Computed values

When an O atom (neighbours Ga at 1.98 Å (which has 5 O), In at 2.08 Å (4 O), In at 2.16 Å (6 O), In at 2.32 Å (7 O); 4.0 Å from the defect) at an O vacancy (charge +2; the missing O was bonded to 1 In, 2 Ga and 1 Zn; nearest metals Ga at 2.2 Å, Ga at 2.2 Å, In at 2.3 Å, Zn at 2.7 Å and In at 3.3 Å) in amorphous InGaZnO4 (1 eV broadening, energy scale calibrated to ZnO's measured peak) is calculated with r2SCAN with a full core hole (remark: such values missed their lab check; a learned potential made the glass), the leading-edge position of the O K-edge XAS at σ_abs = 0.25 Mb is 531.74 eV, the center of gravity of the O K-edge absorption from 528 to 548 eV is 538.84 eV, the X-ray absorption peak energy Ep (O K edge, 1st of 2 peaks) is 534.2 eV and the hν at the 2nd of 2 O K-edge absorption maxima is 538.8 eV.